According to the study of doping limits (r2SCAN+rVV10, against HSE06's band edges), Na3InSb2 in Ibam has a p-type doping limit above the VBM of 0.43 eV and an n-type pinning energy below the CBM of -0.19 eV.
According to the study of doping limits (r2SCAN+rVV10, against HSE06's band edges), triclinic RbAgTe in P$\bar{1}$ has a p-type doping limit above the VBM of 0.05 eV, an n-type pinning energy below the CBM of 0.99 eV and a lower of the two doping limits, each measured into the gap from its band edge of 0.05 eV.
According to the study of doping limits (r2SCAN+rVV10, against HSE06's band edges), monoclinic IrSbP in P2$_{1}$/c has a p-type doping limit above the VBM of -0.96 eV and an n-type pinning energy below the CBM of -0.60 eV.
At the the study of doping limits (r2SCAN+rVV10, against HSE06's band edges) level, MgSb2S4 in Pnma shows a p-type doping limit above the VBM of 0.51 eV, an n-type pinning energy below the CBM of 0.37 eV and a lower of the two doping limits, each measured into the gap from its band edge of 0.37 eV.
At the the study of doping limits (r2SCAN, against HSE06's band edges) level, triclinic Al$_{5}$Si$_{18}$C$_{20}$PN$_{4}$ in P1 shows a p-type doping limit above the VBM of 1.13 eV, an n-type pinning energy below the CBM of 0.89 eV and a lower of the two doping limits, each measured into the gap from its band edge of 0.89 eV.
According to the study of doping limits (r2SCAN+rVV10, against HSE06's band edges), rhombohedral BeGaPSe in R3m has a p-type doping limit above the VBM of -0.04 eV, an n-type pinning energy below the CBM of 0.52 eV and a lower of the two doping limits, each measured into the gap from its band edge of -0.04 eV.
According to the study of doping limits (r2SCAN+rVV10, against HSE06's band edges), monoclinic Se$_{3}$S in C2 has a p-type doping limit above the VBM of -0.56 eV.
At the the study of doping limits (r2SCAN, against HSE06's band edges) level, TiO(SO4) in Pnma shows a p-type doping limit above the VBM of 2.17 eV and an n-type pinning energy below the CBM of 0.31 eV.
At the the study of doping limits (r2SCAN, against HSE06's band edges) level, Ca2OTe in P4/nmm shows a p-type doping limit above the VBM of -0.11 eV and an n-type pinning energy below the CBM of -0.86 eV.
At the the study of doping limits (r2SCAN, against HSE06's band edges) level, zinc blende boron monophosphide shows a p-type doping limit above the VBM of -0.94 eV and an n-type pinning energy below the CBM of -1.03 eV.
According to the study of doping limits (r2SCAN, against HSE06's band edges), RbInO2 in R-3m has a p-type doping limit above the VBM of 0.76 eV and an n-type pinning energy below the CBM of 0.19 eV.
At the the study of doping limits (r2SCAN+rVV10, against HSE06's band edges) level, orthorhombic K$_{2}$PdP$_{2}$ in Cmcm shows a p-type doping limit above the VBM of -0.68 eV and an n-type pinning energy below the CBM of -0.31 eV.
At the the study of doping limits (r2SCAN+rVV10, against HSE06's band edges) level, MgHg2Te3 in P3m1 shows a p-type doping limit above the VBM of -0.10 eV and an n-type pinning energy below the CBM of -0.41 eV.
At the the study of doping limits (r2SCAN+rVV10, against HSE06's band edges) level, tetragonal Li$_{2}$ZnSnSe$_{4}$ in I$\bar{4}$ shows a p-type doping limit above the VBM of 0.59 eV, an n-type pinning energy below the CBM of 0.73 eV and a lower of the two doping limits, each measured into the gap from its band edge of 0.59 eV.
At the the study of doping limits (r2SCAN, against HSE06's band edges) level, orthorhombic BaSc$_{2}$Se$_{4}$ in Pnma shows a p-type doping limit above the VBM of -0.49 eV and an n-type pinning energy below the CBM of -0.55 eV.
At the the study of doping limits (r2SCAN, against HSE06's band edges) level, Ca2TiO4 in Pbca shows a p-type doping limit above the VBM of 1.43 eV and an n-type pinning energy below the CBM of -0.99 eV.
According to the study of doping limits (r2SCAN+rVV10, against HSE06's band edges), hexagonal ordered Ga$_{0.5}$Al$_{0.5}$Te in P$\bar{6}$m2 has a p-type doping limit above the VBM of -0.83 eV and an n-type pinning energy below the CBM of -0.31 eV.
At the the study of doping limits (r2SCAN, against HSE06's band edges) level, rhombohedral potassium bismuthate in R$\bar{3}$c shows a p-type doping limit above the VBM of 1.93 eV and an n-type pinning energy below the CBM of -1.49 eV.
According to the study of doping limits (r2SCAN, against HSE06's band edges), orthorhombic In$_{3}$BO$_{6}$ in Pnma has a p-type doping limit above the VBM of 0.93 eV and an n-type pinning energy below the CBM of -0.95 eV.
According to the study of doping limits (r2SCAN, against HSE06's band edges), monoclinic HgZn$_{3}$Se$_{2}$S$_{2}$ in C2 has a p-type doping limit above the VBM of -0.18 eV and an n-type pinning energy below the CBM of 0.03 eV.
According to the study of doping limits (r2SCAN, against HSE06's band edges), orthorhombic zinc germanium diarsenide in Pmc2$_{1}$ has a p-type doping limit above the VBM of -0.54 eV and an n-type pinning energy below the CBM of -0.27 eV.
At the the study of doping limits (r2SCAN+rVV10, against HSE06's band edges) level, CaAgSF in Pccm shows a p-type doping limit above the VBM of -0.26 eV and an n-type pinning energy below the CBM of 1.75 eV.
According to the study of doping limits (r2SCAN+rVV10, against HSE06's band edges), tetragonal Ba$_{2}$ThTe$_{4}$ in I$\bar{4}$2d has a p-type doping limit above the VBM of 0.50 eV and an n-type pinning energy below the CBM of 0.47 eV.
According to the study of doping limits (r2SCAN+rVV10, against HSE06's band edges), orthorhombic GeSi$_{4}$H$_{2}$ in Cmcm has a p-type doping limit above the VBM of -1.00 eV and an n-type pinning energy below the CBM of -0.27 eV.
At the the study of doping limits (r2SCAN, against HSE06's band edges) level, orthorhombic La$_{2}$TeS$_{2}$ in Pnma shows a p-type doping limit above the VBM of -0.28 eV and an n-type pinning energy below the CBM of -1.28 eV.
According to the study of doping limits (r2SCAN+rVV10, against HSE06's band edges), orthorhombic LiAl$_{2}$SbTe$_{2}$ in Cmc2$_{1}$ has a p-type doping limit above the VBM of 0.25 eV, an n-type pinning energy below the CBM of 0.52 eV and a lower of the two doping limits, each measured into the gap from its band edge of 0.25 eV.
According to the study of doping limits (r2SCAN, against HSE06's band edges), trigonal Hf$_{2}$N$_{2}$Se in P$\bar{3}$m1 has a p-type doping limit above the VBM of -0.13 eV and an n-type pinning energy below the CBM of -1.00 eV.
At the the study of doping limits (r2SCAN, against HSE06's band edges) level, tetragonal Pt$_{2}$OS in P$\bar{4}$m2 shows a p-type doping limit above the VBM of -1.62 eV and an n-type pinning energy below the CBM of 0.06 eV.
According to the study of doping limits (r2SCAN, against HSE06's band edges), rhombohedral LuIn$_{3}$O$_{6}$ in R32 has a p-type doping limit above the VBM of 0.96 eV.
At the the study of doping limits (r2SCAN, against HSE06's band edges) level, monoclinic indium antimonate in P2/c shows a p-type doping limit above the VBM of 1.95 eV and an n-type pinning energy below the CBM of -1.25 eV.
At the the study of doping limits (r2SCAN+rVV10, against HSE06's band edges) level, tetragonal BaSiP$_{2}$ in I$\bar{4}$2d shows a p-type doping limit above the VBM of -0.52 eV and an n-type pinning energy below the CBM of -0.12 eV.
At the the study of doping limits (r2SCAN+rVV10, against HSE06's band edges) level, hexagonal CsScTe$_{2}$ in P6$_{3}$/mmc shows a p-type doping limit above the VBM of -0.69 eV and an n-type pinning energy below the CBM of -0.51 eV.